Computed values

polar orthorhombic (Pca21) ZrO2 with Lu on 18.8% of the cation sites and compensating vacancies on 4.69% of the O sites, stress-free, one quasi-random Zr26Lu6O61 cell; LDA (remark: not checked against measurements; the polar phase is strongly distorted); cell parameter a: 5.163 angstrom; lattice constant b: 5.072 angstrom; unit-cell edge c: 5.079 angstrom
Hf(OMe)4 adsorbed on amorphous SiO2 with 4.1 F per nm², coverage 0.69 per nm², intact; RPBE-D3//r2SCAN+rVV10 (remark: not checked against measurements; one small patch, and a learned potential made the glass; counts from the monomer, though the vapour can be largely dimers; the surface is metastable, as it has a lower form; at best metastable, as a reacted form is lower in r2SCAN+rVV10); ΔE_ads (negative means binding): -0.76 eV
otherwise H-covered 3C-SiC(001)-2×1, band of the C-H stretch of CH bonded to C and Si (2 modes per cell) at the reacting site after the step C2H2(g) → C2H2* (at the two atoms of one dimer (bare Si and bare Si)), supercell cross-section 1.5 nm²; GGA-PBEsol (remark: the product may have lower forms); average length of the stretching bonds: 1.102 angstrom
underdense amorphous InGaZnO4 of density 4.75 g/cm³, In atom (bonded to 5 O; 3.19 Å from the defect) at interstitial H (charge +1; as a hydroxyl; nearest metals Ga at 2.4 Å, Zn at 2.6 Å, Ga at 3.2 Å, In at 3.2 Å and Ga at 3.4 Å); HSE06 on r2SCAN geometries (remark: such values missed their lab check, which had only other elements; a learned potential made the glass; includes a lasting rearrangement of the glass); ¹¹⁵In nuclear quadrupole coupling constant (C_Q): 326 MHz